gaseous CuF(NH2), name: amidofluorocopper by ωB97X-D3(BJ) => vibrational zero-point energy 0.719 eV, smallest harmonic wavenumber 112 cm⁻¹, highest normal-mode frequency (harmonic) 3639 cm⁻¹
gaseous ZrF3, name: zirconium trifluoride by ωB97X-D3(BJ) => vibrational zero-point energy 0.145 eV
gaseous Ta(NH2)2⁻, triplet, anion of: diamidotantalum by ωB97X-D3(BJ) => vibrational zero-point energy 1.253 eV, smallest harmonic wavenumber 103 cm⁻¹, highest normal-mode frequency (harmonic) 3670 cm⁻¹
gaseous W(CO)3(N2), name: tricarbonyl(dinitrogen)tungsten by ωB97X-D3(BJ) => vibrational zero-point energy 0.911 eV
gaseous SiMe3(iPr)⁺, doublet, cation of: isopropyltrimethylsilane by ωB97X-D3(BJ) => vibrational zero-point energy 5.533 eV
gaseous ZnEt2(py)⁺, doublet, cation of: diethyl(pyridine)zinc by ωB97X-D3(BJ) => vibrational zero-point energy 5.987 eV
gaseous CF3CH=CHCF3⁺, doublet, cation of: (E)-1,1,1,4,4,4-hexafluoro-2-butene by ωB97X-D3(BJ) => vibrational zero-point energy 1.661 eV
gaseous WCp2H2⁻, doublet, anion of: bis(cyclopentadienyl)dihydridotungsten by ωB97X-D3(BJ) (remark: the ion is at best metastable) => vibrational zero-point energy 4.921 eV
gaseous AlH2Ph⁺, doublet, cation of: dihydrido(phenyl)aluminium by ωB97X-D3(BJ) => vibrational zero-point energy 2.783 eV
gaseous Si(NCO)3⁻, singlet, anion of: tris(isocyanato)silicon by ωB97X-D3(BJ) => vibrational zero-point energy 1.114 eV
gaseous MoCl6⁻, doublet, anion of: molybdenum hexachloride by ωB97X-D3(BJ) => vibrational zero-point energy 0.197 eV, smallest harmonic wavenumber 63 cm⁻¹, highest normal-mode frequency (harmonic) 386 cm⁻¹
gaseous SiMe(NMe2)2⁺, singlet, cation of: bis(dimethylamido)(methyl)silicon by ωB97X-D3(BJ) => vibrational zero-point energy 5.621 eV
gaseous HfI3, name: hafnium triiodide by ωB97X-D3(BJ) => vibrational zero-point energy 0.047 eV
gaseous GaCl3(NHMe2)⁻, doublet, anion of: trichloro(dimethylamine)gallium by ωB97X-D3(BJ) => vibrational zero-point energy 2.698 eV
gaseous Ir(acac)(CO)⁻, doublet, anion of: (acetylacetonato)(carbonyl)iridium by ωB97X-D3(BJ) => vibrational zero-point energy 3.279 eV
gaseous MgClI⁻, doublet, anion of: chloroiodomagnesium by ωB97X-D3(BJ) => vibrational zero-point energy 0.045 eV